DFT results

formula & case & theory & remark & result \\
\hline
free-standing ZrO2 slab (parent phase: polar orthorhombic Pca21, orientation: (011), cation layers: 8) & polar axis: c, adsorbates: none & r2SCAN+rVV10 & this method missed its lab check; it may have no barrier to the lower form; only metastable & relaxation of the metal-layer spacing d_1,2 compared with the bulk crystal (first layer on the positive side of the polarization) -25.2 %; relaxation of the metal-layer spacing d_2,3 compared with the bulk crystal (first layer on the positive side of the polarization) 15.1 %; relaxation of the metal-layer spacing d_3,4 compared with the bulk crystal (first layer on the positive side of the polarization) -5.7 %; relaxation of the metal-layer spacing d_4,5 compared with the bulk crystal (first layer on the positive side of the polarization) 15.3 %; relaxation of the metal-layer spacing d_5,6 compared with the bulk crystal (first layer on the positive side of the polarization) -16.7 %; relaxation of the metal-layer spacing d_6,7 compared with the bulk crystal (first layer on the positive side of the polarization) 15.5 % \\
a free-standing (101) film of 8 cation layers cut from non-polar orthorhombic (Pbcn) Hf0.5Zr0.5O2 & indexed on a 4.9 × 5.7 × 5.2 Å cell, Hf and Zr in alternate planes, with 2 H2O taken up on each face per 41 Å² cell & r2SCAN+rVV10 & not checked against measurements; it may have no barrier to the lower form; sensitive to the arrangement of H; only metastable & interlayer relaxation between cation layers 1 and 2 relative to the bulk (numbered from the surface with the higher vacuum level) -11.2 %; interlayer relaxation between cation layers 2 and 3 relative to the bulk (numbered from the surface with the higher vacuum level) 6.1 %; interlayer relaxation between cation layers 3 and 4 relative to the bulk (numbered from the surface with the higher vacuum level) -2.7 %; interlayer relaxation between cation layers 4 and 5 relative to the bulk (numbered from the surface with the higher vacuum level) 0.9 %; interlayer relaxation between cation layers 5 and 6 relative to the bulk (numbered from the surface with the higher vacuum level) -2.0 %; interlayer relaxation between cation layers 6 and 7 relative to the bulk (numbered from the surface with the higher vacuum level) 4.6 % \\
a free-standing (11-20) film of 8 cation layers cut from hexagonal (P-3m1) La2O3 & indexed on a 3.9 × 3.9 × 6.1 Å cell, with 2 HF taken up on each face per 41 Å² cell & r2SCAN+rVV10 & not checked against measurements & surface relaxation of the metal-layer spacing d_1,2 compared with the bulk crystal (first layer outermost, mean of both surfaces) 1.6 %; surface relaxation of the metal-layer spacing d_2,3 compared with the bulk crystal (first layer outermost, mean of both surfaces) 0.2 %; surface relaxation of the metal-layer spacing d_3,4 compared with the bulk crystal (first layer outermost, mean of both surfaces) 0.5 %; surface relaxation of the metal-layer spacing d_4,5 compared with the bulk crystal (first layer outermost, mean of both surfaces) -0.6 % \\